[MACE-MPA-0 (machine-learned potential)] ScTaFe (space group Fmmm), (110) surface, 6.8 Å film: surface energy = 1.87 J/m2